DFT results

Crystal, System, Theory, Remark, "Energy of adsorption, negative when adsorption is favorable [eV]"
"MeOH adsorbed on hydroxylated monoclinic HfO2(-111), with 2.3 terminal OH and 2.3 bridging OH per nm²", "coverage 0.76 per nm², intact", rev-vdW-DF2//r2SCAN+rVV10, not checked against measurements, -1.28
SiH2Me2 adsorbed on α-cristobalite SiO2(101) with 4.9 single silanols per nm², molecularly adsorbed at 0.61 per nm², r2SCAN+rVV10, this method missed its lab check, -0.39